First-principles data

[r2SCAN] anti-ThCr2Si2-type La2BiO2: interband imaginary permittivity ε″ at 0.5 eV = 1.2, interband imaginary permittivity ε″ at 0.75 eV = 0.33, interband imaginary permittivity ε″ at 1 eV = 0.13, interband imaginary permittivity ε″ at 1.25 eV = 0.11, interband imaginary permittivity ε″ at 1.5 eV = 0.14, interband imaginary permittivity ε″ at 2 eV = 0.11
[r2SCAN] La2YAgS5 [No. 36]: Bader partial charge averaged over Ag sites = 0.32 e, Bader partial charge averaged over La sites = 1.93 e, Bader partial charge averaged over Y sites = 2.01 e, Bader partial charge averaged over S sites = -1.24 e